Simulation summary

| compound | symmetry | functional | remark | formation energy referenced to the P4/mmm phases of Rh₃ZnGa₂ and Rh₃AgGa₂ [meV/atom] |
|---|---|---|---|---|
| Rh-Zn-Ag-Ga compound Rh₆ZnAgGa₄ | I4/mmm, No. 139 | optB88-vdW | doubtful: it includes the strain energy of another functional's geometry | 13.02 |